First-principles data

amorphous HfO2 with 6.7 OH per nm², reaction O-H* + ZnEt2 → O-ZnEt* + C2H6 (ZnEt2 = diethylzinc), 1.19 nm² cell | optB88-vdW//r²SCAN+rVV10 (remark: r2SCAN+rVV10 missed its lab check on barriers; one patch of a glass that a learned potential made) | activation barrier relative to the adsorbed state: 0.70 eV | E<sub>TS</sub> − E(separated reactants): -0.31 eV